DFT results

1. diamond cubic Si [Fd-3m], vacancy of Si next to interstitial O, net spin 1 μB at charge +1 and 0 μB at charge 0: r²SCAN (remark: one charge would lose its carrier to a band; this method missed its lab check) E(+1/0) - E_VBM -0.10 eV, E_CBM - E(+1/0) 0.87 eV
2. corundum (alumina), substitutional Be on the Al site, ground-state structure at each charge state q: r²SCAN (remark: not checked against measurements) E(+1/0) - E_VBM 0.21 eV, d(E_T − E_V)/dp, +1/0 level -7 meV/GPa, pressure coefficient of the energy separation from the (+1/0) level up to the CBM 56 meV/GPa
3. α-GeTe [R3m], interstitial As: HSE06 (remark: a lower state may be missing; spin-orbit coupling matters here, and is left out; may be too deep; a charge may not be stable; a less sure level; this method missed its lab check) E(+1/0) - E_VBM 0.01 eV, E_CBM - E(+1/0) 0.72 eV
4. 2H-tungsten disulfide [P6₃/mmc], substitutional vanadium on the W site: DD-RSH-CAM (remark: less sure for a partly filled d or f shell; this method missed its lab check) E(0/-1) - E_VBM 0.29 eV, E_CBM - E(0/-1) 1.33 eV
5. bixbyite indium oxide, N-vacancy pair (N_O–V_In), ground-state structure at each charge state q: HSE06 (remark: its two charges lie on unlike sites or axes; not checked against measurements) E(+2/0) - E_VBM 2.38 eV, d(E_T − E_V)/dp, +2/0 level -4 meV/GPa, pressure coefficient of the energy separation from the (+2/0) level up to the CBM 41 meV/GPa
6. adsorbed oxygen atom on freestanding single-layer WSe₂ (2H phase) under a biaxial tensile strain of 4%: r²SCAN+rVV10 (remark: depends on the cell's size; the same atoms are lower as another defect; such values missed their lab check) E(0/-1) - E_VBM 1.36 eV, E_CBM - E(0/-1) -0.24 eV, (0/-1) charge transition level relative to the vacuum level -4.05 eV
7. alpha-germanium selenide, substitutional C on the Se site: HSE06 (remark: may be too deep; a charge may not be stable) E(-1/-2) - E_VBM 0.32 eV, E_CBM - E(-1/-2) 1.04 eV
8. h-BN [P63/mmc], Pt on B's site: r²SCAN+rVV10 with HSE06 band edges (remark: spin-orbit coupling matters here, and is left out; less sure for a partly filled d or f shell; an unsure finite-size correction; the host's gap may be too narrow) E(-2/-3) - E_VBM 5.13 eV, E_CBM - E(-2/-3) 0.39 eV
9. free-standing 1T-HfS₂ monolayer with B at the S site: rev-vdW-DF2 (remark: one charge is never the lowest in HSE06 (negative U); such values missed their lab check) E(-1/-2) - E_VBM 1.46 eV, E_CBM - E(-1/-2) -0.24 eV, (-1/-2) charge transition level relative to the vacuum level -5.06 eV
10. In_i in a-Si:H ([H] = 10 at.%), cell average, taking the minimum-energy configuration from each cell: r²SCAN+rVV10 on r²SCAN geometries (remark: not checked against measurements; a learned potential made the glass; charge or spin leaves the guest in some cells; inside a band) E(+3/+1) - E_VBM -0.30 eV
11. monoclinic hafnium oxide [P2₁/c], substitutional Be on the Hf site, M_tot = 1 μ_B at q = -1, M_tot = 0 μ_B at q = -2: HISS (remark: it has rearranged away from the named sites; one charge is never the lowest (negative U); this method missed its lab check) E(-1/-2) - E_VBM 1.47 eV, E_CBM - E(-1/-2) 5.11 eV
12. tetragonal barium titanate [P4mm], substitutional Ga on the Ba site: HSE06 (remark: the perfect host is probably unstable at 0 K; the host's gap is unsure; this method missed its lab check) E(+1/-1) - E_VBM 2.90 eV, E_CBM - E(+1/-1) 0.47 eV
13. germanium, Mg on a lattice site, ground-state structure at each charge state q: r²SCAN E(-1/-2) - E_VBM 0.09 eV, d(E_T − E_V)/dp, -1/-2 level 6 meV/GPa, pressure coefficient of the energy separation from the (-1/-2) level up to the CBM 40 meV/GPa [measured: Ge (Fd-3m): defect level above the valence band = 35.85 meV (for Mg, neutral double acceptor, optical absorption and/or photoconductivity)]
14. Ge on In's site beside a vacancy of Se in free-standing monolayer InSe: r²SCAN+rVV10 (remark: such values missed their lab check) E(+2/+1) - E_VBM -0.70 eV, E_CBM - E(+2/+1) 2.77 eV, (+2/+1) charge transition level relative to the vacuum level -6.97 eV, E(+1/0) - E_VBM 0.77 eV, E_CBM - E(+1/0) 1.30 eV, (+1/0) charge transition level relative to the vacuum level -5.50 eV
15. GeAsSe [Pnna], Ru at an interstitial site: r²SCAN+rVV10 with HSE06 band edges (remark: a lower state may be missing; less sure for a partly filled d or f shell; a charge may not be stable; the guest may have taken a host atom's site) E(-1/-2) - E_VBM 2.04 eV, E_CBM - E(-1/-2) 0.23 eV, E(-2/-3) - E_VBM 2.23 eV, E_CBM - E(-2/-3) 0.04 eV
16. 4H-silicon carbide [P6₃mc], P-H pair (P_Si–Hᵢ), h configuration on the Si sublattice, M(q = +1) = 1 μ_B, M(q = 0) = 0 μ_B, with the q = 0 state metastable: DD-r²SCAN (remark: one charge is never the lowest (negative U)) E(+1/0) - E_VBM 1.59 eV, E_CBM - E(+1/0) 1.92 eV